LiLuNiGe (F-43m, cubic) / PBEsol+DMFT / largest lasting moment of a d shell in the paramagnet: 0.000 μB / largest instantaneous moment of a d shell: 0.988 μB